Simulation summary

evGW0@r2SCAN gives a neutral vacancy on the fluorine sublattice (site 1 of 4) in InNH<sub>5</sub>OF<sub>4</sub> in P-1, #2 (supercell size: 24 atoms) a calculated maximum gap around the Fermi energy of 3.336 eV and a calculated occupied-unoccupied gap of 3.017 eV.
HSE predicts that a (100)-oriented slab of Y<sub>2</sub>Ge<sub>3</sub>N<sub>4</sub>O<sub>3</sub> (≈8-Å-thick layer with the outermost N substituted by P, indices in the ordered crystal's lattice basis) has a calculated E<sub>g</sub>^dir of 0.816 eV.
r²SCAN gives TiTaCo<sub>6</sub> in Pmm2, #25 (remark: doubtful) a volume of 12.1 Å³ per atom.
r²SCAN gives a (010)-oriented slab of Ir<sub>2</sub>MnTe<sub>6</sub> (with a thickness of about 8 Å, orientation given in the ordered crystal's own axes) an average DOS within approximately ±0.2 eV of the Fermi level of 0.464 states/eV per atom, a spin polarization around the Fermi energy of 14.63 % and a maximum site-projected spin moment of 3.710 Bohr magnetons.
HSE gives a TlCO2H(001) slab in Pnna (5.8 Å film) an ionization potential of 7.18 eV.
HSE gives substitutional phosphorus on the tellurium site in Ag<sub>2</sub>SnSe<sub>2</sub>Te in Cm, #8 (1 out of 6) (remark: doubtful: it includes the strain energy of another functional's geometry) a substitution energy E<sub>sub</sub> of 1.27 eV.
r²SCAN gives the (100) surface of Cd3SnSe4 in I-42m (12.5 Å film) an EA of 4.78 eV.
optB86b-vdW gives substitutional tungsten on the titanium site in Mg<sub>2</sub>TiPd<sub>9</sub> in P4/mmm, #123 (1 out of 4) an average DOS within approximately ±0.4 eV of the Fermi level of 0.802 states/eV per atom.
vdW-DF-cx predicts that a (101)-oriented surface of SrMg<sub>4</sub> in I4/m, #87 (12.8 Å thin film) has a calculated E<sub>gap</sub> of 0.00 eV.
HISS gives substitutional zirconium on the yttrium site in YScGa in P4/nmm, #129 (1 out of 8) an average DOS within approximately ±0.4 eV of the Fermi level of 0.656 states/eV per atom.
r2SCAN+D3(BJ) gives an isolated sheet of YFBr<sub>2</sub> in P6<sub>3</sub>/mmc, #194 (number of layers: 2) an EA of 3.40 eV.
vdW-DF-C09 predicts that Ta<sub>3</sub>W<sub>4</sub>Mo<sub>2</sub> in P-3m1, #164 has a volume of 16.3 Å³ per atom.
GGA-PBEsol predicts that a (001)-oriented surface of KGaH<sub>2</sub> in Cmcm, #63 (4.5 Å thin film) has an EA of 1.78 eV.
GGA-PBEsol gives substitutional cadmium on the silver site (site 2 of 2) in Ba<sub>2</sub>Ag<sub>2</sub>Se<sub>3</sub> in P-1, #2 (1 out of 8) a calculated maximum gap around the Fermi energy of 0.901 eV and a calculated occupied-unoccupied gap of 0.000 eV.
SevenNet-l3i5 (machine-learned potential) predicts that a (100)-oriented surface of Y<sub>5</sub>PtS<sub>4</sub> in I4/mmm, #139 (7.8 Å thin film) has a surface energy of 0.90 J/m².
HSE gives a (100)-oriented surface of PtCu<sub>2</sub>Al in I-4m2, #119 (3.7 Å thin film) a workfunction of 4.54 eV.
EAM (force field) predicts that the (110) surface of Co4Pt3Pd2Ni in P4/mmm (7.5 Å film) has a surface energy of 2.23 J/m².
GGA-PBEsol gives a (10-10) film of Ti2NiAl3 (about 9 Å thick (on the ordered crystal's own axes)) an average DOS within approximately ±0.2 eV of the Fermi level of 1.046 states/eV per atom, a spin polarization around the Fermi energy of -2.91 % and a maximum site-projected spin moment of 0.482 Bohr magnetons.
AM05 gives substitutional nickel on the iridium site in NaBaIrH<sub>6</sub> in F-43m, #216 (1 out of 4) (remark: doubtful) a total magnetization of the cell of 0.392 Bohr magnetons and a maximum site-projected spin moment of 0.121 Bohr magnetons.
r2SCAN+rVV10 gives substitutional cobalt on the platinum site (site 5 of 5) in Pt<sub>7</sub>Cu<sub>5</sub> in Pmm2, #25 (4.76% Co doping) (remark: doubtful) a total magnetization of the cell of 2.981 Bohr magnetons.
GGA-PBEsol gives substitutional nickel on the copper site (site 3 of 3) in Cu<sub>3</sub>Ga<sub>3</sub>Se<sub>2</sub>Te<sub>4</sub> in C2, #5 (16.7% Ni doping) (remark: doubtful: the moment doesn't fit the electron count, so bands are partly filled on this k-mesh) a total magnetization of the cell of 0.611 Bohr magnetons and a maximum site-projected spin moment of 0.335 Bohr magnetons.
BEEF-vdW gives neutral antisite scandium on the magnesium sublattice (site 1 of 3) in CaMg<sub>5</sub>Sc<sub>4</sub> in P4/mmm, #123 (40-atom supercell, referenced to the pure elements) (remark: doubtful: it includes the strain energy of another functional's geometry) a defect formation enthalpy ΔH<sub>f</sub> of 0.49 eV.
MACE-MPA-0 (machine-learned potential) predicts that SrPb3Cu2O6 in C2 has a highest Gamma-point phonon wavenumber of the calculated cell of 458.9 cm⁻¹.
HSE predicts that the (100) surface of AgCd2AlO4 in I-42m (7.6 Å film) has an average nearest-neighbor distance of 1.900 angstrom, a vertical distance between the film's topmost and bottommost nuclei of 7.072 angstrom and a minimum interatomic distance of 1.725 angstrom.